Simulation summary

| crystal | symmetry | functional | theoretical band-gap energy [eV] |
|---|---|---|---|
| CaPtAl3 | I4mm | LDA | 0.00 |